r2SCAN meta-GGA predicts that LaScTeO6 (P-31c) has a hole mass (in the ab plane) of 3.6 m_e and a hole mass (along c) of 6.1 m_e. r2SCAN meta-GGA predicts that PbSc₃C (Pm-3m, no. 221) has a shear modulus of 83.6 GPa, a Young's modulus of 198 GPa, a Poisson ratio of 0.18, a density of 6.26 g/cm³, a hydrostatic bulk modulus of 104 GPa and a universal anisotropy index of 0.02. r2SCAN meta-GGA predicts that NbNpBaO₆ (P-31c, no. 163) has a mean electron effective mass of 5.30 electron masses. r2SCAN meta-GGA predicts that V5Ru2Ir (I4/mmm) has an electrons per atom (filled shells, V 3d) of 3.9, a band centre from the Fermi level (filled shells, V 3d) of -2.35 eV, an electrons per atom (filled shells, Ru 4d) of 7.3, a band centre from the Fermi level (filled shells, Ru 4d) of -3.54 eV, an electrons per atom (filled shells, Ir 5d) of 7.8 and a band centre from the Fermi level (filled shells, Ir 5d) of -4.47 eV. r2SCAN+rVV10 gives SnY₃Te₂ (Immm, no. 71) an electrons per atom (filled shells, Y 4d) of 2.1, a band centre from the Fermi level (filled shells, Y 4d) of -3.09 eV, an electrons per atom (filled shells, Sn 5s) of 1.4, a band centre from the Fermi level (filled shells, Sn 5s) of -7.67 eV, an electrons per atom (filled shells, Sn 5p) of 3.3 and a band centre from the Fermi level (filled shells, Sn 5p) of -1.97 eV. HSE06 hybrid DFT predicts that PaP₂O₆F₂ (P-3m1, no. 164) has a calculated least direct gap of 3.60 eV. HSE06 hybrid DFT gives MnGeTeO₆ (P312, no. 149) a calculated least direct gap of 3.32 eV and a calculated band gap with spin-orbit coupling of 3.22 eV. r2SCAN shifted to the HSE06 gap gives Fr2RbHg2F7 (I4/mmm) a refractive index at long wavelengths of 1.64, an electronic permittivity of 2.68, a refractive index at 589 nm of 1.66, a birefringence at long wavelengths of 0.004, a birefringence at 589 nm of 0.003 and a Abbe number of 38. r2SCAN meta-GGA gives Al₂CuMo (P4/mmm, no. 123) a volume of 14 Å³ per atom. r2SCAN meta-GGA gives Al₈Fe₂La (Pbam, no. 55) a mean Bader basin volume (La) of 22.2 Å³, a mean Bader basin volume (Fe) of 29.6 Å³ and a mean Bader basin volume (Al) of 12.7 Å³. r2SCAN+U gives PaCo₃Na₄O₈ (C2/m, no. 12) a mean electron effective mass of 17.00 electron masses. r2SCAN+rVV10 predicts that C13H13IO4S (P-1) has a calculated band gap of 3.6 eV. r2SCAN meta-GGA predicts that Y5S4 (R-3m) has a reflectance (450 nm) of 31 %, a reflectance (550 nm) of 61 %, a reflectance (633 nm) of 71 % and a reflectance (650 nm) of 72 %. r2SCAN+rVV10 gives InDyBa₃S₆ (R-3c, no. 167) a nearest neighbours (In–S) of 2.63 Å, a nearest neighbours (Dy–S) of 2.76 Å and a nearest neighbours (Ba–S) of 3.16 Å. r2SCAN+rVV10 gives In₄Te₃Se (Pmn2₁, no. 31) an electron mass (along b) of 0.20 m_e, an electron mass (along a) of 0.23 m_e and an electron mass (along c) of 1.0 m_e. r2SCAN meta-GGA gives GaAuTi₂ (Cmmm, no. 65) an electrons per atom (filled shells, Ga 4p) of 2.6 and a band centre from the Fermi level (filled shells, Ga 4p) of -3.15 eV. r2SCAN+U gives LiCuCoF6 (P42nm) a quadrupole coupling size (Cu) of 155 MHz, a highest NQR line (Cu) of 77.8 MHz, a field gradient Vzz (Co) of 18.2 ×10²¹ V/m², a field gradient's asymmetry (Co) of 0.12, a quadrupole coupling size (Co) of 185 MHz and a highest NQR line (Co) of 39.5 MHz. r2SCAN+rVV10 gives C19H15ClN4O (Cc) a nearest neighbours (H–N) of 1.01 Å, a nearest neighbours (C–H) of 1.08 Å, a nearest neighbours (C–O) of 1.25 Å, a nearest neighbours (C–N) of 1.30 Å, a nearest neighbours (C–C) of 1.37 Å and a nearest neighbours (C–Cl) of 1.74 Å. r2SCAN+rVV10 predicts that PuMgRbTe₃ (P2₁/m, no. 11) has an electron mass (along b) of 3.1 m_e. r2SCAN meta-GGA gives Ga₂Au₂Ni₃ (R-3m, no. 166) a states at Fermi level with spin-orbit coupling of 0.55 per eV per atom. r2SCAN meta-GGA predicts that MoTa₂ (P4/mmm, no. 123) has a resistivity times mean free path along worst axis of 14.4 ×10⁻¹⁶ Ω m². r2SCAN meta-GGA predicts that BaCu5In2 (Immm) has a permittivity at 633 nm (ε1) of -16 and a permittivity at 633 nm (ε2) of 13. r2SCAN meta-GGA predicts that BeAg₂SiS₄ (I-4, no. 82) has a mean electron effective mass of 0.28 electron masses. r2SCAN shifted to the HSE06 gap gives CaAuSe₂O₆ (C2/c, no. 15) a calculated onset above band gap of 0.03 eV, an onset of direct absorption at 10 per μm of 2.36 eV, a direct absorption at 589 nm of 0.00 per μm and an efficiency of an ideal solar cell 0.5 μm thick by direct absorption of 3.8 %.